2H β-CuCNS, W substitutional on Cu, 1 out of 8 by TASK → net spin magnetisation per cell 0.997 Bohr magnetons, maximum site-projected spin moment 0.434 Bohr magnetons
BaSrAl2 [Cmcm], (100) surface, 9.0 Å film by r2SCAN meta-GGA → E_vac − EF 2.94 eV
La4PtPd3 [Pmm2] by SOGGA → cell volume per atom 24.1 Å3/atom
Ba2Ga3Ge [P6/mmm] by OFR2 (remark: doubtful: it includes the strain energy of another functional's geometry) → formation energy referenced to the P6/mmm phases of BaGa2 and BaGe2 -61.69 meV atom⁻¹
WPt8 [I4/mmm], (001) surface, 3.9 Å film by HSE06 hybrid DFT (remark: doubtful: it includes the strain energy of another functional's geometry) → surface energy σ 2.11 J/m^2
ordered Sn0.3Si0.7 [Imm2], neutral missing Si atom (site 1 of 7), 30-atom cell, Sn-rich growth conditions by DFT (PBEsol) → formation energy E_f 2.94 eV
LaYAl2 [P4/mmm], (110) face, 10.3 Å thick by HSE06 hybrid DFT → N(E) within ~0.2 eV of EF 0.419 states/eV per atom
CsRbHgTe [F-43m], neutral missing Rb atom, supercell size: 32 atoms, reference: pure elements by r2SCAN meta-GGA → formation energy E_f 2.56 eV